DFT results

| Formula | System | Method | Remark | Be-site ECoN | Maximum atomic displacement of Be relative to its ideal position [Å] | Maximum atomic displacement of O relative to its ideal position [Å] |
|---|---|---|---|---|---|---|
| rocksalt MgO with 8 Mg replaced by Be in a supercell of 16 formula units | most stable configuration found, cell and ions fully relaxed, I41/a symmetry | r2SCAN+rVV10 | not checked against measurements; the rock-salt cell is probably only metastable; the rock-salt cell is far from its ideal form | 4 | 1.25 | 1.45 |